- CaPtGeSi$_{2}$ [I4mm], (100) surface, d$_{slab}$ = 6.4 Å: DFT-HSE06 (remark: doubtful) D(E) averaged from about 0.2 eV below to about 0.2 eV above E$_{F}$ 0.386 states/eV per atom
- Ta2NbP3, (10-10) film, about 10 Å thick ({11-20} on the underlying hexagonal axes): DFT-HSE06 D(E) averaged from about 0.2 eV below to about 0.2 eV above E$_{F}$ 0.241 states/eV per atom
- VW$_{2}$Cr$_{3}$ [P4/mmm]: OFR2 D(E) averaged from about 0.2 eV below to about 0.2 eV above E$_{F}$ 0.598 states/eV per atom
- Mg4Pt3 [R-3m], (0001) surface, 21.2 Å film: DFT-PBEsol (remark: doubtful) D(E) averaged from about 0.2 eV below to about 0.2 eV above E$_{F}$ 0.342 states/eV per atom
- Ag$_{3}$SiTe$_{4}$ [Pmn2$_{1}$], (010) surface, d$_{slab}$ = 7.6 Å: DFT-PBEsol D(E) averaged from about 0.2 eV below to about 0.2 eV above E$_{F}$ 0.303 states/eV per atom
- Ti$_{3}$AgS$_{6}$ [R$\bar{3}$]: DFT (LDA) D(E) averaged from about 0.2 eV below to about 0.2 eV above E$_{F}$ 0.438 states/eV per atom
- CaLa2As2 [P4/mbm], (100) surface, 8.0 Å film: r2SCAN+D3(BJ) D(E) averaged from about 0.2 eV below to about 0.2 eV above E$_{F}$ 0.737 states/eV per atom
- Sr2P [Fd-3m], (110) surface, 11.0 Å film: r2SCAN+SOC D(E) averaged from about 0.2 eV below to about 0.2 eV above E$_{F}$ 0.347 states/eV per atom